The band of the skeletal bend at CH bonded to two C and Ru (mixed with the antisymmetric Ru-C stretch of CH bonded to two C and Ru; the lower in wavenumber of 2 such; 2 modes per cell) at the reacting site before the step O-Ru(C5H5)* + H2O → O-Ru(OH)* + CpH (earlier: RuCp2 binds at O-H and loses Cp as CpH) on α-cristobalite SiO2(101) surface with 4.9 single silanol groups per nm² (1.6 nm² surface cell) was studied in r²SCAN+rVV10 (remark: not checked against measurements), where its out-of-plane IR intensity per cell equals 1.5 km/mol.
tetragonal (P4mm) PbZr0.5Ti0.5O3(001) sandwiched between short-circuited Pd(001) electrodes (17 cation monolayers, PbO-terminated, ordered alloy, fcc Pd electrodes pseudomorphically strained to the film, single domain) was studied in r²SCAN+rVV10 (remark: not checked against measurements), where its mean out-of-plane polar shift between the cation and anion sublattices in the bulk equals 0.42 Å.
the reaction Ir(acac)(CO)2* → Ir(CH3C(O)CC(CH3)O)(CO)2* + H* on Ir(211) precovered with 1.6 acac per nm² (1.82 nm² cell, acac: acetylacetonate) was studied in harmonic transition-state theory on rev-vdW-DF2 (remark: this method missed its lab check on clean surfaces' barriers; the layer has a lower arrangement that the search missed; the layer rearranges into a higher form than its reference, and a lower one may exist; the search may have missed a lower arrangement of the layer; may be too fast, as any rise to the separated fragments isn't counted), where its log10 of the reactive uptake coefficient at 300 °C, excluding site blocking by the layer equals 0.0.
An I atom (bonded to Hf; one of 2 alike) of intact adsorbed HfI4 on hydroxylated monoclinic ZrO2(-111), with 4.5 bridging OH per nm² (coverage 0.75 per nm²) was studied in r²SCAN ΔSCF on r²SCAN+rVV10 geometries (remark: its lab check passed, but had no case like this; a bond of the surface opens), where its BE(I 3d5/2) relative to E_vac of the surface prior to adsorption (single-line experimental calibration) equals 623.34 eV.
Mn substituting for Ir at the coincidence interface of IrAl(110) with Ta-terminated WC-type TaN(0001) (one impurity atom per 1.14 nm², near-coincidence match of 9:16 surface cells, in-plane rotation 5.9°, misfit accommodated by straining TaN -0.4% and -4.2%) was studied in r²SCAN (remark: this method missed its lab check; an idealized interface, with no sites tried inside the TaN; the host has moments that may be an artifact; the conductor would break within itself first), where its free-surface minus interface segregation energy per solute atom (Rice-Wang, negative = embrittling), with the solute on the TaN fracture surface equals 0.21 eV and its W_sep(segregated) − W_sep(clean) per unit area, solute on the TaN fracture surface equals 0.03 J m⁻².
Within PBEsol on r²SCAN geometries, vacancy-mediated Bi diffusion in TaN in #187 (on the N sublattice, in a pair with one N vacancy) (remark: not checked against measurements; a structure wasn't relaxed in its final electronic state; activation energies built on it missed their lab check) is found to have a migration barrier within the (001) plane of 4.26 eV, an upper bound on the barrier to 3D long-range migration, Em of 5.81 eV and an energy of the highest solute–vacancy exchange transition state above the lowest-energy solute–vacancy pair of 3.62 eV.
Within r²SCAN, a substitutional W impurity at the Hf site adjacent to the H interstitial (W_Hf–H_i) in monoclinic HfO2 (total spin moment of 0 μB in the +3 charge state and 1 μB in the +2 charge state) (remark: the pair isn't bound at some charges; such energies were too low in their lab check) is found to have a classical (Franck-Condon) emission energy for radiative electron capture at charge +3 of 1.69 eV and an E_opt (vertical), electron photoionization to the conduction band from charge +2 of 3.38 eV.
Within PW6B95-D3(BJ)//ωB97X-D3(BJ), the vapor-phase conversion of CoCl2 into Co(C2H5)Cl2I via CH3CH2I oxidative addition (remark: the same calculation in ωB97M-V missed its lab check on transition metals' reaction enthalpies; spin-contaminated; a ground state's spin is unsure) is found to have an enthalpy of reaction at 298 K of 72.2 kJ/mol.
An In substitutional adjacent to the Ni interstitial (In_Si–Ni_i) in Si (M_tot = 1 μ_B at q = 0, M_tot = 0 μ_B at q = -1, metastable state at q = 0) was studied in DD-r²SCAN (remark: depends on the cell's size), where its transition level ε(0/-) measured from the VBM equals 0.22 eV and its transition level ε(0/-) measured down from the CBM equals 0.93 eV.
A C atom (in CH3; bonded to 3 H, and to 3 Ta of the surface) of reacted AlMe3 (split into C2H5Al (on Ta), H (on Ta) and CH3 (on Ta)) on pristine tantalum (110) substrate (θ = 0.81 nm⁻²) was studied in RPBE ΔSCF on r²SCAN+rVV10 geometries (remark: not checked against measurements; other products may be lower), where its vacuum-referenced C 1s BE shift (adsorbate-free substrate's work function added) from the vapor-phase AlMe3 value for C with bonds to 3 H and Al equals -0.61 eV.
Within r²SCAN ΔSCF on HSE06 geometries, an As atom (bonded to 2 Ga at 2.39 to 2.48 Å and 1 Al at 2.56 Å; 4.8 Å from the defect's centre; 0.7 Å into the GaAs from the interface) at an As dangling bond (backed by two Ga and one Al) (charge -1; 0.7 Å into the GaAs from the interface) in a stack of As-terminated GaAs(001)/Al2O3 heterostructure (remark: atoms' shifts narrowly missed their lab check; one small model of the interface) is found to have a XPS binding-energy shift of As 3d from the same atom's defect-free value of -0.19 eV.
Within r²SCAN, a Zn atom (neighbours O at 1.87 and 1.98 Å; H at 1.75 Å; nearest metal Zn at 2.47 Å; 1.65 Å from the defect) at an O vacancy holding one H (charge 0; as H on metal; the missing O was bonded to 1 In and 3 Zn; nearest metals Zn at 1.7 Å, Zn at 2.0 Å, Zn at 2.2 Å, In at 2.7 Å and Zn at 3.2 Å) in a-In-Zn-O (cation ratio In:Zn = 1:5) (remark: not checked against measurements; a learned potential made the glass; the isotropic part lacks core polarization) is found to have an isotropic part of the ⁶⁷Zn hyperfine interaction of 121 MHz, a principal ⁶⁷Zn hyperfine coupling constant of smallest magnitude of 109 MHz, an intermediate-magnitude principal component of the zinc-67 hyperfine interaction of 110 MHz and a principal ⁶⁷Zn hyperfine coupling constant of largest magnitude of 145 MHz.
Within r²SCAN (VASP), an interstitial copper atom at a (0001) single Shockley fault (1SSF) with (3,1) stacking in SiC in #186 (4H polytype, Zhdanov notation read towards the Si face, charge state +1) (remark: not checked against measurements; uncertain by about 0.005 eV from the potential step across the fault) is found to have a segregation energy at the lowest site near the fault centre, negative if bound, from the lower-energy side of the polar fault of 0.014 eV.
Mg on In's site next to a vacancy of P in zinc-blende InP in F-43m (charge +1, spin 1/2, about C3v symmetry, nucleus: P with 4 In at 2.55 to 2.56 Å, 6.29 Å from the atom with the most spin, mean of 3 alike) was studied in r²SCAN on HSE06 geometries (remark: this charge is never the stable one), where its net unpaired spin inside the atomic Voronoi polyhedron equals 0.009 electrons.
Within HSE06 on r²SCAN geometries, an O atom (bonded to 4 In at 2.07 to 2.36 Å) in amorphous In-Zn oxide (In:Zn = 5:1) (defect-free, quenched sample 4) (remark: such values missed their lab check; a learned potential made the glass) is found to have a C_Q (e²qQ/h) of ¹⁷O of 2.09 MHz.
An O atom (bonded to 2 In and 2 Zn; 3.12 Å from the defect) at interstitial H (charge -1; as H on metal; nearest metals Zn at 1.7 Å, In at 2.1 Å, In at 2.2 Å, In at 3.0 Å and In at 3.0 Å) in amorphous In-Zn oxide (In:Zn = 2:1) was studied in r²SCAN (remark: not checked against measurements; a learned potential made the glass; usually not the lowest form at this charge; without the cell's charged background, about 0.2 eV higher per unit of positive charge; with the core hole its sign may differ), where its ΔEB(O 1s, initial state) with respect to the pristine-film O average equals 0.31 eV and its defect-induced initial-state shift in the O 1s binding energy of the same atom equals -0.07 eV.
Cu(hfac)(cod) adsorbed on Al/Cu-terminated η2-CuAl(001) (axes b < c < a) (cod: 1,5-cyclooctadiene, hfac: hexafluoroacetylacetonate) was studied in rev-vdW-DF2 (remark: an adsorbed state has a lower form, perhaps behind a barrier; some starts fell apart, so it may be short-lived), where its largest O-C bond length inside the adsorbate equals 1.44 Å and its largest C-F bond length inside the adsorbate equals 1.38 Å.
A substitutional Br impurity at the O site (Br_O) in alpha-Al2O3 was studied in HSE06 (remark: a further charge may be stable; a lower state may be missing; the carriers may be the host's own; a charge may not be stable; this method missed its lab check), where its highest stable defect charge state equals 3 e.
The reaction O-GaEt2* + O → O-GaEt(CH2CH2)* + OH (hydrogen abstraction by a radical; following O-H* + GaEt3 → O-GaEt2* + C2H6; the grafted Ga is bonded to one O and one OH of the surface) on OH-terminated β-Ga2O3(010) with 5.8 terminal OH/nm² plus 5.8 bridging OH/nm² (1.37 nm² supercell) was studied in rev-vdW-DF2//r²SCAN+rVV10 (remark: not checked against measurements), where its overall reaction energy, from separated reactants to separated products equals -0.67 eV.
initially bare rutile SnO2(110), after replacing 1.6 O per nm² by S (1.29 nm² cell) was studied in HSE06//r²SCAN+rVV10 (remark: sensitive to the slab's thickness), where its vacuum level shift relative to the unmodified surface, referenced to the electrostatic potential deep in the slab equals 0.06 eV.
W substituting for Ni at the (011) twin boundary in MnP-type NiSi (substituting for Ni 3.1 Å from the boundary plane, one solute atom per 0.66 nm²) was studied in r²SCAN (remark: not checked against measurements), where its impurity segregation energy with respect to a substitutional lattice site in bulk NiSi (negative if bound) equals 0.10 eV.
Within PBE0-D3(BJ)//ωB97X-D3(BJ), the Ga(C2H5)3···F pre-reaction complex for gas-phase abstraction leading to Ga(C2H4)(C2H5)2 + HF (calculated as a doublet) (remark: not checked against measurements) is found to have a ΔH_298 with respect to the isolated reactants of -307.8 kJ/mol.
Within HSE06, the C-for-O substitution with H introduced near the bixbyite In2O3(001)/amorphous Al2O3 heterointerface (depth in a-Al2O3 = 0.4 Å, relative to interface 1) (remark: one site in one model) is found to have a spin-only total magnetic moment of the supercell, charge state +2 of 1 Bohr magnetons and a largest local magnetic moment by Hirshfeld analysis, on C, charge state +2 of 0.36 Bohr magnetons.
Within binary-encounter-Bethe (BEB) theory on G0W0 levels//ωB97X-D3(BJ), gaseous ScH(iPr)2 (name: hydridodiisopropylscandium) (remark: not checked against measurements) is found to have a total electron impact ionisation cross-section at 50 eV of 22.8 Å², a total electron impact ionisation cross-section at 70 eV of 23.7 Å², a total electron impact ionisation cross-section at 100 eV of 22.7 Å², a total electron impact ionisation cross-section at 200 eV of 17.6 Å², a total electron impact ionisation cross-section at 500 eV of 10.2 Å² and a total electron impact ionisation cross-section at 1000 eV of 6.12 Å².
Within r²SCAN+rVV10 with HSE06 band edges + a hydrogenic model with r²SCAN's band mass, a substitutional N impurity at the Te site (N_Te) in CdTe (best-case growth conditions for incorporation, μ_N = -1.03 eV and μ_Te = -1.03 eV with the elemental standard states as zero) (remark: not checked against measurements) is found to have a formation energy in the 0 charge state with the Fermi level at the valence band maximum of 3.67 eV.
V_O+H near the interface of the Hf0.5Zr0.5O2/SiO2/Si(001) stack (0.1 Angstrom into the amorphous Hf0.5Zr0.5O2 layer from interface 2, the first SiO2–Hf0.5Zr0.5O2 interface) was studied in HSE06 (remark: one site in one model; the defect moves or rebonds away from this site; includes a wider rearrangement of the stack; not checked against measurements), where its binding energy Eb referenced to an isolated H atom, positive for a bound state, with the defect charge unchanged at +1 equals 2.13 eV.
N on O's site with added H near the interface of amorphous SiO2 on amorphous InGaZnO4 (model 2) (depth in a-InGaZnO4 = 3.5 Å, relative to interface 2) was studied in HSE06 (remark: one site in one model; a metastable level; the glass itself may hold the carrier; the passivant doesn't stay bonded at the defect; includes a wider rearrangement of the stack; an unsure charge correction; its depth differs with its charge; this method missed its lab check), where its +5/+4 trap level above the valence band edge of amorphous InGaZnO4 equals 0.97 eV.
Within rev-vdW-DF2 with HSE06 band edges, the C interstitial (C_i) in Zn4SeS3 in #215 (ordered alloy, chemical potentials referenced to the elemental phases) (remark: a lower state may be missing; not checked against measurements) is found to have a defect formation energy E^f for a mid-gap Fermi level of 5.07 eV and an equilibrium charge state for a mid-gap Fermi level of 0.00 e.
Within rev-vdW-DF2, SiHCl3/Si-terminated CoSi2(111) with an Co precoverage of 5.4 nm⁻² (supercell area of 1.12 nm²) (remark: it may split as it lands) is found to have a net QTAIM charge on the adsorbate of -0.06 e, a change in surface work function after adsorption of -1.01 eV and a top harmonic vibrational frequency of the adsorbed species of 2207 1/cm.
substitutional N on an O site with added H near the amorphous Al2O3/amorphous InGaZnO4 interface (depth in a-InGaZnO4 = 2.5 Å, relative to interface 1) was studied in HSE06 (remark: one site in one model; the glass itself may hold the carrier; the passivant doesn't stay bonded at the defect; includes a wider rearrangement of the stack; an unsure charge correction; this method missed its lab check), where its +6/0 trap level above the valence band edge of amorphous InGaZnO4 equals 2.01 eV.
The reaction Al-O + H2 → Al-H + H-O of one molecule with one Al-O bond in amorphous-phase Zr2Al2O7 (single typical site, bond length 1.73 Å, target Al coordination: 4 O, leaving O coordination: 2 Al and 1 Zr, angles to the bond at O: 117°, 130°) was studied in r²SCAN+rVV10 (remark: a learned potential made the glass; other bonds change too), where its zero-point shift in the energy of the molecular precursor state at the bond (free gas and empty glass as reference) equals 0.23 eV.
Within HSE06, interstitial O near the interface of Al2O3 on cation-terminated In0.5Ga0.5As(001) (0.8 Å into the In0.5Ga0.5As from interface 2, the lower cation-terminated (001) face of In0.5Ga0.5As against Al2O3, bonded to 1 As + 1 In at charge 0, bonded to 1 Ga + 2 In at charge -2) (remark: one site in one model; one charge is only metastable; this method missed its lab check) is found to have an ET,vert(-1→-2) − EV(In0.5Ga0.5As) of 0.21 eV, an ionic relaxation energy in charge state -2 after a vertical transition from charge state -1 of 0.35 eV and a ΔQ = (Σ mi ΔR_i²)^½ between charge states -1 and -2 of 3.2 amu^½ Å.